Simulation summary

- tetragonal ZrCd₈Zn₇Si₁₆P₃₂ (I-4, tetragonal): r²SCAN theoretical density 3.70 g/cc, atomization energy per atom 3.56 eV/atom
- GeSiS4 (P21/c): r²SCAN+rVV10 theoretical density 2.62 g/cc, ΔE vs. competing phases 11 meV atom⁻¹, atomization energy per atom 4.10 eV/atom